Simulation summary

- BaTaSbO₆ (F4̄3m), in the SrTaSbO₆ lattice: LAK electron effective mass m* 0.37 m0
- NaSc₂AuO₄ (C2/m): WC electron effective mass m* 0.68 m0
- SiP2O7 (P63/m): r2SCAN electron effective mass m* 0.52 m0
- cubic Ba₂BiTaO₆, uniaxial [111] strain of +2%: PBEsol electron effective mass m* 0.64 m0
- Sc3InN4 (C2/m), -1% biaxial strain in the (001) plane: PBE electron effective mass m* 0.45 m0
- PbCdSe₂ (P3m1): TPSS electron effective mass m* 0.38 m0
- Mg₇SeSTe₅ (Cm): WC electron effective mass m* 0.19 m0
- Cu₂CdHfO₄ (C2/m): PBE electron effective mass m* 0.55 m0
- Bi2Sb4SeTe8 (Cm): r²SCAN+rVV10 (remark: doubtful) electron effective mass m* 0.15 m0
- vacancy-ordered double perovskite Rb₂PtBr₆: GLLB-SC electron effective mass m* 0.65 m0
- Rb₂N₂O₃Se₂S (Pm), (001) plane strained biaxially by +1.6%, remaining dimensions unchanged: PBE (remark: doubtful) electron effective mass m* 1.33 m0
- WMoS3Se (Cm): r²SCAN+rVV10 (remark: doubtful) electron effective mass m* 0.59 m0
- BaSrHfTiO₆ (Pmm2): r2SCAN electron effective mass m* 0.75 m0
- Mg₄GeBr₄ (P4̄3m): r2SCAN electron effective mass m* 0.15 m0
- HgZnS2 (P3m1), at 3 GPa: r2SCAN electron effective mass m* 0.12 m0
- Ga₄TeSeS₂ (P3m1): r2SCAN electron effective mass m* 0.15 m0
- RbAu₃Se₂ (P3̄m1): PBEsol electron effective mass m* 0.30 m0
- SrAl2TiO6 (P4/mmm), on the lattice of SrAl2ZrO6: r²SCAN+rVV10 electron effective mass m* 0.99 m0
- matlockite-type SrFCl (P4/nmm): PW91 electron effective mass m* 0.57 m0
- Na₂GeO₃ (Cmc2₁), at a pressure of 15 GPa: AM05 electron effective mass m* 0.44 m0
- HfSn3Se6S2, sheet: r2SCAN electron effective mass m* 0.30 m0
- ZrMoO5 (Pm), -2% biaxial strain in the (010) plane: PBEsol (remark: doubtful) electron effective mass m* 0.85 m0
- Cd2SSe (P3m1), +1.5% biaxial strain in the (11-20) plane: PBE+D3(BJ) electron effective mass m* 0.10 m0
- Al₄TeSeS₂ (P3m1), at a pressure of 1.5 GPa: LAK (remark: doubtful) electron effective mass m* 0.67 m0